Simulation summary

compound; space group; case; method; result; experiment
α-NiS; P63/mmc; -; GGA-PBE; formation enthalpy -0.3 eV per atom; formation enthalpy = -92.8 kJ/mol (NiAs type, 298 K)
TaVN2; P-6; substitutional Nb impurity at the Ta site (site 1 of 3), 11.1% Nb doping; r²SCAN; density of states within about 0.4 eV of the Fermi energy 0.216 states/eV per atom; -
Bi3AlO6; R3; -; GGA-PBEsol; "a-axis length 5.774 Å; lattice parameter c 14.53 Å; mass density 8.904 g/cc; mean nearest-neighbor separation 2.061 Å; average distance from Bi to its 6 nearest neighbors 2.390 Å"; -
Bi; -; film, in (11-20) orientation,, t ≈ 9 Å, outermost Bi atoms replaced with Sb; GGA-PBEsol; WF 4.5 eV; -